PtCuSb (F-43m) by PBEsol (remark: without LO-TO splitting) => highest-frequency Γ mode without LO–TO splitting 178 cm-1
InSc₂N (P6₃/mmc) by PBEsol (remark: without LO-TO splitting) => highest-frequency Γ mode without LO–TO splitting 473 cm-1
Ga₃PtSc₂YGe₂ (Amm2) by SevenNet-0 (machine-learned potential) (remark: without LO-TO splitting) => highest-frequency Γ mode without LO–TO splitting 178 cm-1
Pd2AuCu2 (C2/m) by PET-MAD-S 1.6 (machine-learned potential) (remark: without LO-TO splitting) => highest-frequency Γ mode without LO–TO splitting 203 cm-1
Zr4S7Se (Cm) by PET-OMat-S+D3(BJ) (machine-learned potential) (remark: without LO-TO splitting) => highest-frequency Γ mode without LO–TO splitting 329 cm-1
SnPtS (Pca2₁) by SevenNet-0 (machine-learned potential) (remark: without LO-TO splitting) => highest-frequency Γ mode without LO–TO splitting 283 cm-1
Hf₅SSe₈Te (Cm) by rVV10 (remark: without LO-TO splitting) => highest-frequency Γ mode without LO–TO splitting 272 cm-1
WTi₄ (P2₁/m) by PBEsol (remark: without LO-TO splitting) => highest-frequency Γ mode without LO–TO splitting 269 cm-1
Ti2Ni2Al (P4/mbm) by PBEsol (remark: without LO-TO splitting) => highest-frequency Γ mode without LO–TO splitting 297 cm-1
Au₄TiMg (P4/mmm) by PET-OMAD-S (machine-learned potential) (remark: without LO-TO splitting) => highest-frequency Γ mode without LO–TO splitting 247 cm-1
K2CdSiTe4 (I-42m) by PBEsol (remark: without LO-TO splitting) => highest-frequency Γ mode without LO–TO splitting 337 cm-1
CaPd2GaGe (P4/nmm) by PBEsol (remark: without LO-TO splitting) => highest-frequency Γ mode without LO–TO splitting 235 cm-1